The (110) surface of Zr2NbAu (space group P4/mmm) (7.3 Å film) was studied in SCAN+rVV10, where its E_vac − EF equals 4.2 eV.
Within mBEEF, the (001) surface of V2Mo2C3 (space group C2/m) (15.2 Å film) is found to have an E_vac − EF of 3.6 eV.
A (100)-oriented slab of AuAg4In (about 13 Å thick (on the ordered crystal's own axes), with Ni for the outermost Ag) was studied in DFT-HSE06, where its E_vac − EF equals 4.7 eV.
Within DFT-PBEsol, the (100) surface of ScB4 (space group P4/mbm) (10.4 Å film) is found to have an E_vac − EF of 4.3 eV.